First-principles data

Compound, Functional, Remark, Result
cyclo[C(CHCH3)CCHCHCH]_ads → cyclo[C(CHCH2)CCHCHCH]_ads + H_ads at the ruthenium (10-15) surface, harmonic transition-state theory on optB88-vdW//rev-vdW-DF2, the same calculation in rev-vdW-DF2 missed its lab check on barriers, "lg(k_fwd/s⁻¹) at 200 °C 8.7; lg(k_fwd/s⁻¹) at 300 °C 9.4; lg(k_fwd/s⁻¹) at 400 °C 9.9; log10 of the site-normalized backward rate constant in s⁻¹ at unit coverages, 300 °C 3.9"
the reaction CHCHCHC* + O* → CCHCHC* + OH* on Mo(110), harmonic transition-state theory on optB88-vdW//rev-vdW-DF2, the same calculation in rev-vdW-DF2 missed its lab check on barriers, "log10 of the forward reaction rate per site in s⁻¹ at unit coverages and 200 °C -0.7; log10 of the forward reaction rate per site in s⁻¹ at unit coverages and 300 °C 1.7; log10 of the forward reaction rate per site in s⁻¹ at unit coverages and 400 °C 3.4; log10 of the site-normalized backward rate constant in s⁻¹ at unit coverages, 300 °C 8.7"